First-principles data

Within hybrid DFT (HSE06), the (11-20) surface of In3Au4Sb3 (space group P3m1, trigonal) (film thickness 4.6 Å) (remark: doubtful: it includes the strain energy of another functional's geometry) is found to have a surface energy of 0.5 J/m².

Within r2SCAN+D3(BJ), the (11-20) surface of Ta3VN4 (space group P-6m2) (7.2 Å film) (remark: doubtful) is found to have a magnetic moment of 0.1 μB per atom.

Within PET-OMat-S (machine-learned potential), Au6CuAgSn6 (space group R3) is found to have a shear modulus (Hill average) of 8.47 GPa, a Young's modulus (Hill average) of 24.21 GPa, a highest zone-centre vibration of the computed cell of 142.4 cm⁻¹, an energy of mixing from Au3AgSn3 and Au3CuSn3 in the R-3 structure of -0.204 meV/atom, a Poisson's ratio (Hill average) of 0.428 and a longitudinal speed of sound in a polycrystal of 2.557 km/s.

Within DFT-PBEsol, the (110) surface of InRh2Fe (space group Fm-3m, cubic) (film thickness 6.5 Å) is found to have a density of states within about 0.2 eV of the Fermi level of 0.708 states/eV per atom, a spin polarisation near the Fermi level of -38.99 % and a largest spin moment on one atom of 3.274 μB.

Within PET-OMat-S (machine-learned potential), Cd at the In position (Cd_In) (next to 4 S) in In6Se3S5 (space group R3m, rhombohedral) (1/12 substitution) is found to have a substitution energy of -0.6 eV.

A (101) surface slab of Al2CuSc3 (thickness ≈ 12 Å, indexed as {310} in the underlying cubic cell, Ga substituted for the outermost Al) was studied in HSEsol, where its density of states within about 0.2 eV of the Fermi level equals 0.397 states/eV per atom.

Within DFT (LDA), Zr2ScMg (space group Pmm2, orthorhombic) (remark: doubtful: it includes the strain energy of another functional's geometry) is found to have a formation energy of 0.0 eV per atom.

Within DFT (r2SCAN), the (10-10) surface of Ga2ZnRuSc4 (space group R-3m, rhombohedral) (film thickness 5.3 Å) is found to have a surface energy of 1.6 J/m².

Within SevenNet-l3i5 (machine-learned potential), the (110) surface of Heusler SnNi2Zr (film thickness 8.8 Å) is found to have a surface energy of 1.2 J/m².

Within DFT-PBEsol, Cd3ZnSe3Te (space group Cm) is found to have a lowest optical phonon at the zone centre (negative if imaginary) of 28.63 cm⁻¹.

The (10-10) surface of IrLa2 (space group P-3m1, trigonal) (film thickness 7.3 Å) was studied in vdW-DF, where its work function equals 1.7 eV.

Within DFT (r2SCAN), a neutral vacancy on the Au sublattice (V_Au) in Zn3AuSr2 (space group Fmmm, orthorhombic) (36-atom supercell) is found to have a mean outward shift of the defect site's first shell of neighbours of 0.126 Å and a largest shift of a host atom of 0.132 Å.